DFT results

formula; space group; system; theory; remark; result
BaRuCoO5; No. 15; point defect V_O⁰ (site 1 of 3), 32-atom supercell, referenced to the pure elements; GAM; doubtful: it includes the strain energy of another functional's geometry; formation energy 0.11 eV
BeZnS2; No. 115; point defect Te_S, substitution level 1/16; PET-OMat-S (machine-learned potential); -; substitution energy 1.57 eV
Mo3SnS6Se2; No. 156; point defect V_S⁰ (site 6 of 6), periodic cell with 36 atoms; rVV10; -; density of states within about 0.4 eV of the Fermi level 0.168 states/eV per atom
Y2C2Se; P-1; Zr substituting for Y, 1 in 12; HSE06; -; density of states within about 0.4 eV of the Fermi level 0.198 states/eV per atom
EuTa2O6; P4/mmm; neutral Ta-on-Eu antisite, 36-atom cell, from the pure elements; MACE-MPA-0 (machine-learned potential); -; formation energy 6.90 eV
LaY2Li2Ag; No. 107; -; PET-OMat-S (machine-learned potential); -; energy of mixing from LaY2Ag3 and LaY2Li3 in the P4/mmm structure -12.93 meV/atom
Co3Pd2; No. 156; point defect Ag_Pd (site 2 of 4), 25% Ag doping; OFR2; -; "density of states within about 0.4 eV of the Fermi level 0.916 states/eV per atom; spin polarisation near the Fermi level -63.92 %; net spin moment of the cell 11.58 μB; largest spin moment on one atom 1.994 μB"
Sb2SSeI2; Pm; neutral S-on-I antisite (3-fold site), 24-atom cell; HSE06+D3(BJ); -; "computed widest gap near the Fermi level 1.388 eV; computed gap between filled and empty levels 0.000 eV"
HfFePtAl(110); No. 216; film 6.6 angstroms in thickness; PBEsol; doubtful; surface energy 1.96 J/m²
Ir3Si; -; (101) film, about 11 Å thick, with Rh for the outermost Ir; PBEsol; -; computed band gap 0.00 eV
molybdenum diphosphide; No. 36; -; TPSS; -; density of states within about 0.4 eV of the Fermi level 0.183 states/eV per atom
LiCl2; No. 2; -; PBE0; -; "computed widest gap near the Fermi level 4.934 eV; computed gap between filled and empty levels 4.934 eV"
Li3RuO4; No. 13; point defect V_O⁰ (next to 4 Li and 2 Ru), periodic cell with 32 atoms; PBEsol+DMFT; -; "largest lasting moment of a d shell in the paramagnet 2.366 μB; largest instantaneous moment of a d shell 2.681 μB"
TaWN2; Pc; -; PBEsol; -; "density of states within about 0.4 eV of the Fermi level 0.362 states/eV per atom; energy of mixing from WN and TaN in the I41md structure -3.494 meV/atom"
Cu3BiO4; No. 223; point defect V_Bi⁰, 32-atom supercell, referenced to the pure elements; PBEsol; -; formation energy 2.28 eV
HfPd2Cu; I4/mmm; (100) surface, 9.8 Å film; PBEsol; -; computed band gap 0.00 eV